{"formula": "isolated Pb atom on defective free-standing ML 1T-TiS2 (one V_S, upper S sublayer)", "case": "at the saddle point for penetration through the sheet", "xc": "r²SCAN+rVV10", "z (mid-plane of the sheet = 0) [angstrom]": -1.59, "net Bader charge of Pb [e]": 1.00, "Hirshfeld magnetic moment of Pb [μ_B]": 0.06, "net spin magnetization [μ_B]": 4, "minimum Pb–S distance [angstrom]": 2.58, "distortion energy of the sheet [eV]": 4.40}
{"formula": "wurtzite GaN", "sg": "P63mc", "case": "Mg on Ga's site next to a vacancy of Ga, net spin 1 μB at charge +1 and 0 μB at charge 0", "xc": "DFT-r2SCAN", "remark": "the spin is unsure; such values missed their lab check", "PL FWHM (0 K, electron capture, initial charge +1) [eV]": 0.39}
{"formula": "atomic carbon adsorbed as a layer on Rh(100)", "case": "1.16 nm² of surface per periodic cell", "xc": "rev-vdW-DF2", "ΔEf per adsorbate at 12.0 nm^-2 vs. CH4(g) and H2(g), mean [eV]": 1.29}
{"formula": "an O vacancy near the interface of SiO2 on the polar faces of Al0.25Ga0.75N", "case": "5.8 Å into the amorphous SiO2 from interface 2, the N face, (000-1), of Al0.25Ga0.75N against SiO2, at a site bonded to 2 Si", "xc": "HISS", "remark": "one site in one model; a nearby site is lower; a lower state of another sort isn't counted; not converged with the cell's size; the same calculation in HSE06 missed its lab check", "effective correlation energy U_eff at charge state +1 [eV]": -0.24}
{"formula": "2H-WS2 (space group P63/mmc) doped with 2.3×10²¹ cm⁻³ fluorine occupying 6.25% of the sulfur sites", "case": "bulk layered material, dopants in the neutral charge state, periodically repeated, pristine-host r2SCAN+rVV10 cell, Cs (m) point symmetry at the dopant site, without SOC", "xc": "LAK on r²SCAN+rVV10 geometries", "remark": "not checked against measurements; another form is close in energy, and other methods may prefer it", "change in VBM energy due to doping, with the host atom cores as reference [eV]": -0.045, "spectral weight retained by the valence band edge [%]": 95, "atom-projected weight of F at the valence band edge EV [%]": 0.6, "spin splitting at the top of the valence band (E_minority − E_majority) [eV]": 0.050, "dopant-induced CB edge shift (host-core reference) [eV]": -0.016, "CBM spectral weight [%]": 67}
{"formula": "amorphous In-Ga-Zn oxide (In:Ga:Zn = 3:1:2)", "case": "O atom (neighbours Ga at 1.82 Å (which has 4 O), Zn at 2.00 Å (3 O), In at 2.11 Å (5 O), Zn at 2.24 Å (6 O); 2.41 Å from the defect) at an O vacancy holding one H (charge -1; as H on metal; the missing O was bonded to 1 In and 2 Zn; nearest metals Zn at 1.8 Å, In at 1.9 Å, Zn at 1.9 Å, In at 3.1 Å and Ga at 3.5 Å)", "xc": "DFT-r2SCAN", "remark": "not checked against measurements; a learned potential made the glass; it may ionize in a larger cell; metals trap two of the electrons, and in HSE06 such forms are almost never as stable as charge +1; without the cell's charged background, about 0.2 eV higher per unit of positive charge; with the core hole its sign may differ", "initial-state O 1s binding energy relative to the average for oxygen in the defect-free film [eV]": -0.24, "O 1s binding energy shift in the initial-state approximation, relative to the same atom without the defect [eV]": -0.38}
{"formula": "clean Ge(001)-(2×1) apart from the reaction site", "case": "reaction PCl2* → PCl* + Cl* (decomposition of an adsorbed fragment; the group's Cl moves to a surface Ge atom that is two bonds from its site, and its P atom bonds to a surface Ge atom that is bonded to its site) at neighbouring atoms of two dimers in one row (Ge-PCl2 and Ge-Cl), cell cross-section 2.56 nm² parallel to the surface", "xc": "rev-vdW-DF2//r²SCAN+rVV10", "remark": "r2SCAN+rVV10 missed its lab check on barriers; a spin crossing wasn't calculated", "barrier height [eV]": 0.58, "reverse barrier [eV]": 0.86}
{"formula": "P-doped ZnSe (F-43m, 6.25% of Se sites substituted, 1.4×10²¹ cm⁻³)", "case": "non-SOC calculation, ordered array of neutral impurities, host at its undoped r2SCAN lattice constants", "xc": "DFT-r2SCAN", "remark": "the same calculation in HSE06 missed its lab check", "calculated host band gap change from the same number of free holes alone (jellium countercharge, no dopant atoms) [eV]": 0.037, "increase in the absorption threshold energy on adding the same number of holes to the undoped host in jellium [eV]": 0.463, "m*_opt (undoped host + jellium, same hole concentration) [mₑ]": 0.724, "unscreened plasma frequency ħω_p (undoped host, same hole density, compensating jellium) [eV]": 1.62}